First-principles data

a-SiO2 (4.1 OH/nm²), band of the Si-O stretch of OH bonded to Si (mixed with the Si-O stretch of O bonded to Ru and Si; the higher in wavenumber of 2 such; one mode per cell) at the reacting site before the step O-H* + O-Ru(EtCp)* → (O)2Ru* + EtCpH (earlier: Ru(EtCp)(dmpd) binds at O-H and loses dmpd as Hdmpd; dmpd = 2,4-dimethylpentadienyl), 1.5 nm² cell
functional: PBEsol
remark: one small patch, and a learned potential made the glass
mean length of the bonds involved in the stretch: 1.590 angstrom